First-principles data

Task: estimate the DFT-LDA result for the scandium aluminum indium nitride Sc3AlIn2N6 in Cm, monoclinic (remark: doubtful: it includes the strain energy of another functional's geometry).
Answer: ScInN2–ScAlN2 mixing energy (Cm endmembers as reference) 33.39 meV per atom